With r2SCAN+D4, we obtain for a neutral Ag antisite on the Cu site (Ag(Cu)) in AgCu2 in I4/mmm (27-atom cell, Cu-rich) a ΔE_f of -0.13 eV.
With r2SCAN, we obtain for the Ru2Ni2Cu(110) surface in I4/mmm (3.7 Å film) a surface formation energy of 2.61 J/m^2.